DFT results

Within r2SCAN, Al₄Sb₂O₉ in R3̄ is found to have a density of 4.34 g/cm³, an energy above competing phases of 18 meV/atom and a cohesive energy of 5.67 eV/atom. Al₂ZnP₄ in Pna2₁ was studied in r2SCAN, where its density equals 2.84 g/cm³ and its cohesive energy equals 3.67 eV/atom. Within r2SCAN+U, CoLi₂O₃ in C2/c is found to have a density of 4.20 g/cm³ and an energy above competing phases of -9 meV/atom. PtPd₂Li₃ in P3̄m1 was studied in r2SCAN, where its density equals 8.69 g/cm³, its energy above competing phases equals 7 meV/atom, its cohesive energy equals 3.58 eV/atom and its states at Fermi level equals 0.30 per eV per atom. Within r2SCAN, AlIr₃Sc₂ in P3̄m1 is found to have a density of 12.40 g/cm³, an energy above competing phases of 20 meV/atom and a states at Fermi level of 0.02 per eV per atom. RbGa3 in I-4m2 was studied in r2SCAN, where its density equals 4.95 g/cm³, its energy above competing phases equals -49 meV/atom and its cohesive energy equals 2.54 eV/atom. elemental gallium in Fm3̄m was studied in r2SCAN, where its density equals 6.43 g/cm³, its cohesive energy equals 2.69 eV/atom and its states at Fermi level equals 0.379 per eV per atom. Measurements on Ga (Cmce) find a density of 5.904 g/cm³ (near STP) and a cohesive energy of 277 kJ/mol (heat of sublimation). Y2NbRu3 in Cmmm was studied in PBEsol, where its density equals 8.94 g/cm³ and its states at Fermi level equals 0.33 per eV per atom. Within r2SCAN+rVV10, BaSrNH in P63mc is found to have a density of 4.76 g/cm³ and a cohesive energy of 3.60 eV/atom. Within r2SCAN, Ta₂Pr₃N₆ in I4/mmm is found to have a density of 8.81 g/cm³, an energy above competing phases of -95 meV/atom and a states at Fermi level of 0.15 per eV per atom. Within r2SCAN, CsNbMoO6 in P41 is found to have a density of 4.83 g/cm³, an energy above competing phases of 7 meV/atom and a cohesive energy of 5.82 eV/atom. MoTaS₄ in R3m was studied in r2SCAN+rVV10, where its density equals 5.99 g/cm³, its energy above competing phases equals 18 meV/atom, its cohesive energy equals 5.53 eV/atom and its states at Fermi level equals 0.30 per eV per atom. Within r2SCAN, NaGeAsS in P3m1 is found to have a density of 3.56 g/cm³ and a cohesive energy of 3.24 eV/atom. AuLiGe in F4̄3m was studied in r2SCAN, where its density equals 8.46 g/cm³, its energy above competing phases equals 95 meV/atom, its cohesive energy equals 3.24 eV/atom and its states at Fermi level equals 0.40 per eV per atom. Within optB86b-vdW, InAlP2S8 in P222 is found to have a density of 2.39 g/cm³ and an energy above competing phases of 70 meV/atom. Within r2SCAN, BaRa₃ in Pm3̄m is found to have a density of 4.67 g/cm³, an energy above competing phases of 26 meV/atom, a cohesive energy of 1.58 eV/atom and a states at Fermi level of 0.88 per eV per atom. Within r2SCAN, triiron silicide in Pm3̄m is found to have a density of 6.98 g/cm³, a cohesive energy of 4.87 eV/atom and a states at Fermi level of 0.48 per eV per atom. In the lab, Fe3Si (Fm-3m) shows a density of 7.191 g/cm³ (single crystal, 293 K). Within r2SCAN+rVV10, AgGe₂SbTe₄ in P4/mmm is found to have a density of 6.82 g/cm³, an energy above competing phases of 72 meV/atom, a cohesive energy of 3.03 eV/atom and a states at Fermi level of 0.19 per eV per atom. BaZrP2 in R-3m was studied in r2SCAN, where its density equals 4.82 g/cm³, its energy above competing phases equals 39 meV/atom, its cohesive energy equals 4.98 eV/atom and its states at Fermi level equals 0.12 per eV per atom. Within r2SCAN+rVV10, GaLiSi₂N₄ in I4̄ is found to have a density of 4.01 g/cm³, an energy above competing phases of 23 meV/atom and a cohesive energy of 5.37 eV/atom. Pb₃Cs₅F₁₁ in Ima2 was studied in r2SCAN, where its density equals 5.44 g/cm³, its energy above competing phases equals 4 meV/atom and its cohesive energy equals 3.87 eV/atom. GaVOs₂ in Fm3̄m was studied in r2SCAN+rVV10, where its density equals 15.41 g/cm³, its energy above competing phases equals -39 meV/atom, its cohesive energy equals 6.61 eV/atom and its states at Fermi level equals 0.17 per eV per atom. Within r2SCAN, Ni₂ZrP₂ in I4/mmm is found to have a density of 6.97 g/cm³, an energy above competing phases of 101 meV/atom, a cohesive energy of 5.26 eV/atom and a states at Fermi level of 0.30 per eV per atom. Within r2SCAN+rVV10, GaYC in Cmcm is found to have a density of 5.95 g/cm³, a cohesive energy of 5.50 eV/atom and a states at Fermi level of 0.138 per eV per atom.